According to MACE-MPA-0 (machine-learned potential), Ta3CN2 in P63/mmc, #194 has a formation energy of -0.79 eV per atom.
At the MACE-MPA-0+D3(BJ) (machine-learned potential) level, Al4P3As in Amm2 shows a formation energy of -0.54 eV per atom.
According to PBEsol, SnTiS4 in Pc, #7 has a formation energy of -0.73 eV per atom.
According to PBE, 2H-silicon carbide (started as wurtzite) (remark: doubtful: it includes the strain energy of another functional's geometry) has a formation energy of -0.27 eV per atom. In experiments on SiC (cubic, beta, F-43m), the formation enthalpy is -65.3 kJ/mol (298.15 K).
At the WC level, Ga5AlN6 in P31m, #157 (remark: doubtful: it includes the strain energy of another functional's geometry) shows a formation energy of -0.89 eV per atom.
At the PBEsol level, MoTiS2Se2 in P3m1, #156 (remark: doubtful: it includes the strain energy of another functional's geometry) shows a formation energy of -1.07 eV per atom.
According to r2SCAN+D3(BJ), HAlO2 in Pmmn, #59 (remark: doubtful: it includes the strain energy of another functional's geometry) has a formation energy of -2.53 eV per atom. Experiment gives HAlO2 (boehmite, Cmcm) a formation enthalpy of -990.9 kJ/mol (298 K).
At the MACE-MPA-0+D3(BJ) (machine-learned potential) level, magnesium hafnate in R32, #155 shows a formation energy of -3.40 eV per atom.
According to PBE, ordered HgSe0.5Te0.5 in P3m1, #156 has a formation energy of -0.16 eV per atom.
According to revTPSS, HgPbTe2 in R-3m, #166 (remark: doubtful: it includes the strain energy of another functional's geometry) has a formation energy of -0.16 eV per atom.
According to PBE, niobium nitride in P63mc, #186 (remark: doubtful: it includes the strain energy of another functional's geometry) has a formation energy of -0.95 eV per atom. In experiments on NbN (hexagonal), the formation enthalpy is -56.8 kcal/mol.
At the MACE-MPA-0 (machine-learned potential) level, Hf3LaPbLiO9 in P3m1, #156 shows a formation energy of -3.16 eV per atom.
At the PET-OMat-S (machine-learned potential) level, cuprous aluminum tetrachloride in P2/m, #10 (remark: doubtful: it includes the strain energy of another functional's geometry) shows a formation energy of -1.24 eV per atom.
According to PBE, ReMo3S8 in Imm2, #44 (remark: doubtful: it includes the strain energy of another functional's geometry) has a formation energy of -0.73 eV per atom.
According to LDA, LiNaTe in Pnma, #62 (remark: doubtful: it includes the strain energy of another functional's geometry) has a formation energy of -1.04 eV per atom.
At the LDA level, Ni6CoMn in P4/mmm, #123 (remark: doubtful: it includes the strain energy of another functional's geometry) shows a formation energy of 0.01 eV per atom.